Simulation summary

Q: What does DFT (r2SCAN) give for a free-standing 1.34 nm diameter [100] nanowire of Ru2Al3 (space group I4/mmm) (32 atoms per repeat, as Al19Ru13, in a competing spin state with moments of up to 0.25 μB that sum to 0.54 μB) (remark: magnetic here, unlike the bulk, perhaps spuriously; its moments gain little, and may vanish with more k-points)?
A: The total energy per 32-atom cell referenced to the spin configuration whose moments reach 0.25 μB and add up to 0.02 μB is 0.00 eV.